According to HISS, missing O atom with H added, near the boundary of amorphous Al₂O₃ on amorphous InGa₃Zn₂O₈ (0.3 Å into the amorphous InGa3Zn2O8 from interface 1) (remark: one site in one model; a metastable level in HSE06; the passivant doesn't stay bonded at the defect; its depth differs with its charge; the same calculation in HSE06 missed its lab check) has a (+2/+1) charge transition level above the VBM of amorphous InGa₃Zn₂O₈ of 1.28 eV.

According to HISS, an O vacancy with added N near the interface of amorphous HfO2 on amorphous InGa3Zn2O8 (2.5 Å into the amorphous InGa3Zn2O8 from interface 1) (remark: one site in one model; the glass itself may hold the carrier; includes a wider rearrangement of the stack; the same calculation in HSE06 missed its lab check) has a (0/-1) charge transition level above the VBM of amorphous InGa₃Zn₂O₈ of 3.49 eV.